Simulation summary

| Crystal | Space group | Theory | Result |
|---|---|---|---|
| triclinic ordered Cs2Li2CuGaSe2.5S1.5 | P1, no. 1 | DFT-r2SCAN | bulk modulus 26 GPa |
| rhombohedral Si2Sn3Te6 | R-3c, no. 167 | DFT-HSE06 | volume 33.8 Å³/atom |
| Na2BiS2 | P-1 | r2SCAN+rVV10 | bulk modulus 24 GPa |
| Ni8Si | I4/mmm | DFT-r2SCAN | bulk modulus 224 GPa |